## tetragonal Cd2GeP4Sn (I-4, No. 82), Sb on the Sn site, in the growth limit that most favours this defect
r²SCAN with HSE06 band edges results
formation energy with Fermi level at valence band top (charge +1): 0.19 eV
formation energy with Fermi level at valence band top (charge 0): 1.46 eV
formation energy with Fermi level at valence band top (charge -1): 2.97 eV

## rhombohedral Cr3NiO24S6 (R3, No. 146)
r2SCAN meta-GGA results
energy of formation: -1.61 eV/atom

## orthorhombic MgSiN2 (Pna21), Si on Mg's site, in the growth that favours it most
r²SCAN with HSE06 band edges results
formation energy with Fermi level at valence band top (charge -4): 25.15 eV

## orthorhombic Ru-Ga compound RuGa2 (Fddd, No. 70), (010) face, top layer Ga, then Ru, from the bulk band edges
r2SCAN meta-GGA results
electron affinity: 4.30 eV

## orthorhombic barium aluminum oxide (BaAl4O7) (Pnma, No. 62), (100) face, top layer 2 O, then BaAl2O, from the bulk band edges
HSE06 hybrid DFT results
ionization energy: 9.35 eV

## cubic O3Y2 (Ia-3, No. 206), F–Si defect pair (F_O–Si_Y)
PBE0 results
binding energy (positive if they attract) (F_O(+1) + Si_Y(+2) → F_O–Si_Y(+3)): 0.13 eV
binding energy (positive if they attract) (F_O(+1) + Si_Y(+1) → F_O–Si_Y(+2)): 0.35 eV
binding energy (positive if they attract) (F_O(+1) + Si_Y(-1) → F_O–Si_Y(0)): 1.10 eV
binding energy (positive if they attract) (F_O(0) + Si_Y(-1) → F_O–Si_Y(-1)): 1.15 eV
binding energy (positive if they attract) (F_O(-1) + Si_Y(-1) → F_O–Si_Y(-2)): 0.89 eV

## hexagonal La2O3 (P-3m1, No. 164), Hf–Si defect pair (Hf_La–Si_La)
HSE06 hybrid DFT results
remark: the host may rearrange around Hf_La–Si_La(+4)
transition level above valence band (+4/+2): 0.45 eV
transition level below conduction band (+4/+2): 4.86 eV

## BaSrCu2O4 (Amm2), (110) surface, ending in BaSrCu2O4 over BaSrCu2O4, from the bulk band edges
r2SCAN meta-GGA results
ionization energy: 3.72 eV

## Y6W0.25Te0.75O12 (R-3, No. 148), random alloy
HSE06 hybrid DFT results
theoretical band gap: 4.64 eV

## Cr2O3 (R-3c), (0001) surface, ending in Cr over 3 O
r²SCAN+U results
moment within spheres of topmost atoms (Cr): 2.17 μB

## tetragonal Al4C2SSe (I-4, No. 82), vacancy on the Al sublattice, in the growth limit that most favours this defect
r²SCAN with HSE06 band edges results
formation energy with Fermi level at valence band top (charge +3): 2.35 eV
formation energy with Fermi level at valence band top (charge +2): 2.71 eV
formation energy with Fermi level at valence band top (charge +1): 3.61 eV
formation energy with Fermi level at valence band top (charge 0): 5.07 eV
formation energy with Fermi level at valence band top (charge -1): 5.83 eV
formation energy with Fermi level at valence band top (charge -2): 8.41 eV

## monoclinic AsIrSb (P21/c, No. 14), Se on the As site, in the growth limit that most favours this defect
r²SCAN with HSE06 band edges results
remark: further charges may be stable
formation energy with Fermi level at valence band top (charge +1): -0.18 eV
formation energy with Fermi level at valence band top (charge 0): 0.74 eV
formation energy with Fermi level at valence band top (charge -1): 1.62 eV

## tetragonal LaNbO4, (101) face, top layer LaO, then O, from the bulk band edges
HSE06 hybrid DFT results
ionization energy: 6.29 eV

## orthorhombic barium manganese sulfide (Ba2MnS3) (Pnma, No. 62), (101) face, top layer Mn, then 2 S, from the bulk band edges
HSE06 hybrid DFT results
ionization energy: 5.36 eV

## LuB2C2 (P4/mbm), (100) surface, ending in half a plane of Lu over B
r2SCAN meta-GGA results
tensile surface stress averaged over directions: 0.2 N/m

## hexagonal yttrium scandium oxide (YScO3) (P63cm, No. 185), vacancy on the Y sublattice, on the 4b lattice site, (x, y, z) = (1/3, 2/3, 0.04)
r²SCAN with HSE06 band edges results
unpaired electrons (charge +3): 0.00
unpaired electrons (charge +2): 1
unpaired electrons (charge +1): 0.00
unpaired electrons (charge -2): 1
unpaired electrons (charge -3): 0.00